[transition-state theory on r2SCAN+rVV10] non-crystalline SiO2 with 4.1 surface OH groups per square nanometer, tricarbonyl(1,3-cyclohexadiene)ruthenium adsorbed on a full inhibitor layer of (dimethylamino)trimethylsilane (bound by SiMe3(NMe2) + H* → SiC3H9* + C2H7N; 2.8 per nm²), 1.45 nm² cell, gas at 10 Pa (remark: not checked against measurements; one patch of a glass that a learned potential made; the slab has a lower form; with estimated vibrations): log10 of the equilibrium site occupancy (fraction of sites) by the intact molecule at 250 °C, neglecting reactions = -9.7
[transition-state theory on optB88-vdW//r2SCAN+rVV10] amorphous Si3N4 with 4.3 NH2 and 4.3 NH per 100 Å² of surface, bis(ethylcyclopentadienyl)ruthenium adsorbed on a full inhibitor layer of butylamine (bound by BuNH2 → C4H11N*; 1.7 per nm²), less one molecule per cell,, 1.16 nm² cell, gas at 10 Pa (remark: not checked against measurements; one patch of a glass that a learned potential made; the slab has a lower form; with estimated vibrations): log10 of the equilibrium site occupancy (fraction of sites) by the intact molecule at 250 °C, neglecting reactions = -2.6